First-principles data

Formula	Space group	System	Method	Remark	Result
tetragonal perovskite lead titanium oxide	-	Ag incorporated on the Ti sublattice (Ag_Ti)	DD-RSH-CAM	this charge state isn't settled	Ag–O nearest-neighbour bond length for charge -3 2.17 angstrom; silver displacement from the lattice site in the -3 charge state 0.32 angstrom
rhombohedral lanthanum aluminum oxide	R-3c, #167	Ag incorporated on the Al sublattice (Ag_Al)	DD-RSH-CAM	-	Ag–O nearest-neighbour bond length for charge -1 2.08 angstrom; silver displacement from the lattice site in the -1 charge state 0.00 angstrom; Ag–O nearest-neighbour bond length for charge -2 2.12 angstrom; silver displacement from the lattice site in the -2 charge state 0.33 angstrom